Computed values

gaseous SiHF, name: fluorosilylene by G0W0@ωB97X-D3(BJ)//ωB97X-D3(BJ) (remark: not checked against measurements) → negative of the energy of occupied level 6 relative to vacuum, counted from the highest, degenerate levels grouped 37.3 eV